Simulation summary

r²SCAN gives Si: silicon with 1 As added and 3 Si removed, in charge state −1, structure 64e0c0 an energy from the start of -1.13 eV.
PBEsol gives HfO2: monoclinic HfO2 with 2 N and 1 O added, structure e3bb1f an energy from the start of 0.84 eV.
PBEsol gives GaN: GaN with 1 Mg and 1 Zn added, and 2 Ga and 1 N removed, structure d879f7 an energy from the start of -1.06 eV.
PBEsol predicts that MoS2: monolayer MoS2 with 1 Mo and 2 S removed, structure 95bdba has an energy from the start of -0.09 eV.
PBEsol predicts that SiC: 4H-SiC with 2 N added and 3 C removed, in charge state +2, structure 19b8f1 has an energy from the start of -0.16 eV.
PBEsol predicts that ZrO2: monoclinic ZrO2 with 1 Cl, 1 Nb and 1 O added, and 1 Zr removed, structure 74db52 has an energy from the start of 0.49 eV.
PBEsol gives In2O3: In2O3 with 4 O added, in charge state −2, structure e9414b an energy from the start of -0.16 eV.
r²SCAN predicts that Al2O3: the α-Al2O3(0001) surface with 2 F, 2 O and 2 H added, structure 29f458 has an energy from the start of -6.28 eV.
PBEsol predicts that InP: InP with 2 C and 2 O added, and 1 In and 1 P removed, in charge state −2, structure a5995a has an energy from the start of 1.68 eV.